Calculated properties

crystal, system, theory, remark, Arrhenius activation energy of the reaction from the adsorbed state (250 °C) [eV], log10 of the rate constant of the reaction from the adsorbed state in s⁻¹ (250 °C), log10 of the reverse rate constant in s⁻¹ (250 °C), log10 of the reaction probability per collision (250 °C)
"TiN(111), with a full layer of O in the places of the next N, and H on one O in three, carrying the product of O-H* + Mo(NMe2)4 → O-Mo(NMe2)3* + HNMe2", "reaction Mo(NMe2)3* + H2 → MoH(NMe2)2* + HNMe2, surface cell area 0.93 nm², p = 10 Pa", transition-state theory on optB88-vdW//r²SCAN+rVV10, not checked against measurements; the precursor's own reaction is doubtful, 1.73, -5.6, 7.2, -18.1